Simulation summary

According to r2SCAN meta-GGA, interstitial Fe in Ga3AlP4 (P-43m) (an ordered alloy) (remark: a lower state may be missing) has an unpaired electron count at charge +2 of 4, an unpaired electron count at charge +1 of 3, an unpaired electron count at charge 0 of 2, a local magnetic moment on the Fe atom in charge state +2, within its PAW sphere of 3.09 μB, a local magnetic moment on the Fe atom in charge state +1, within its PAW sphere of 2.67 μB and a local magnetic moment on the Fe atom in charge state 0, within its PAW sphere of 2.15 μB.